Simulation summary

Q: What does RPA@r²SCAN give for AlInSSe₂ [Cc]?
A: The mixing energy relative to Al₂SSe₂ and In₂SSe₂ in the Cc structure is 3.732 meV atom⁻¹.